Crystal & Symmetry & Case & Functional & Remark & Magnetization M [μ_B/atom] \\
\hline
monoclinic wolframite-type copper tungstate & - & (001)-oriented surface, 5.0-Å-thick slab & r2SCAN & not the ground state & 0.17 \\
SrMnNiAs2 & I-4m2 & (100) surface, 8.0 Å film & PBEsol & - & 0.44 \\
BaF$_6$Os & R-3m, no. 166 & (11-20)-oriented surface, 3.8-Å-thick slab & HISS & - & 0.25 \\
CNaNpO$_5$ & Pmn2$_1$, no. 31 & - & r2SCAN & - & 0.25 \\